Calculated properties

DFT (r2SCAN) predicts that Bi-substituted Si₃Ge (P-4m2, 2.08% of Si atoms replaced, dopant density 7.5×10²⁰ cm⁻³) (ordered alloy, periodic array of neutral dopants, site beside 2 Si and 2 Ge, at the undoped r2SCAN lattice, site symmetry mm2, no spin-orbit coupling) (remark: not checked against measurements; another form is close in energy, and other methods may prefer it) has a number of free electrons per dopant atom of 1.
DD-RSH-CAM gives Cr incorporated on the In sublattice (Cr_In) in cubic InAs (space group F4̄3m, #216) (remark: spin-orbit coupling matters here, and is left out; less sure for a partly filled d or f shell; this method missed its lab check) a (0/−) acceptor level above the valence band of 0.31 eV and a (0/−) acceptor level below the conduction band of 0.22 eV.